DFT results

Crystal, Space group, Case, Method, Remark, Result
BaSr(110) surface, I41/amd, 10.1 Å thick film, N12-SX, -, WF 2.28 eV
K2NiF4-type Ca2O4Si, I4/mmm, "Au atom occupying a Ca lattice site (Au(Ca)), substituted fraction x = 1/10", MS0, doubtful: it includes the strain energy of another functional's geometry, substitutional energy 8.93 eV
CoAl3, P42/mnm, -, DFT-PBEsol, -, lowest optical phonon frequency at Γ (imaginary shown as negative) 63.73 cm^-1
stannite-type Cu2Se4SnZn, -, "Mn atom occupying a Cu lattice site (Mn(Cu)), substituted fraction x = 1/8", DFT (LDA), doubtful: it includes the strain energy of another functional's geometry, substitutional energy 0.55 eV
C4CrHf2Ti, C2/m, -, HSE12s, -, average DOS within approximately ±0.2 eV of the Fermi level 0.196 states/eV per atom; electron spin polarization in an energy window around EF 54.01 %; maximum local spin moment 2.383 μB
AsIn2P, Cm, "neutral P monovacancy (V(P)) (site 2 of 4), 32-atom host supercell", hybrid DFT (HSE06), -, computed widest gap in the density of states around EF 0.419 eV; computed occupied-unoccupied gap 0.000 eV
C4MoSi2Ta, P3m1, -, PET-OMat-S (machine-learned potential), -, GH 81.62 GPa; isotropic Young's modulus in the Voigt–Reuss–Hill (VRH) scheme 215.6 GPa; elastic stiffness constant C11 334.6 GPa; elastic stiffness constant C12 115.5 GPa; elastic stiffness constant C13 122.5 GPa; elastic stiffness constant C33 425.6 GPa
Al12Nb2TiW, Cmm2, "neutral Nb monovacancy (V(Nb)) (site 2 of 2), 48-atom supercell, elemental reference states", DFT (r2SCAN), -, formation energy E_f 2.73 eV
CdO6Sr2Te(010) surface, C2/m, 8.6 Å thick film, hybrid DFT (HSE06), -, surface energy σ 1.06 J m⁻²
AgAuCoSn2, P3m1, -, DFT (r2SCAN), -, average DOS within approximately ±0.2 eV of the Fermi level 0.348 states/eV per atom; electron spin polarization in an energy window around EF -21.64 %; maximum local spin moment 0.558 μB
MnO4Ti(001) surface, P2/c, 9.7 Å thick film, r2SCAN+rVV10, not the ground state, maximum local spin moment 2.573 μB
Ir8Cu, I4/mmm, "(110) surface, 22.9 Å film", HSEsol, doubtful: it includes the strain energy of another functional's geometry, surface energy σ 3.51 J m⁻²
Al5Rh6Ti, Cmmm, -, DFT (LDA), -, average DOS within approximately ±0.4 eV of the Fermi level 0.492 states/eV per atom
Ag2Au3Bi3, P63/mcm, "neutral Ag-on-Au antisite (Ag(Au)), 32-atom host supercell", DFT-PBEsol, -, average DOS within approximately ±0.4 eV of the Fermi level 0.371 states/eV per atom
Au4In3Sb3(11-20) surface, P3m1, 9.1 Å thick film, DFT (r2SCAN), doubtful: it includes the strain energy of another functional's geometry, surface energy σ 0.49 J m⁻²
Fe2GeMnN, I4/mcm, -, DFT-PBEsol, not the ground state; doubtful, ΔEf -0.31 eV per atom